crystal & space group & functional & mean Li Bader volume [Å3] & mean Ba Bader volume [Å3] & mean Cu Bader volume [Å3] & mean H Bader volume [Å3] \\
\hline
LiBa2CuH6 & Fm-3m & r2SCAN & 3.6 & 24.9 & 12.8 & 9.7 \\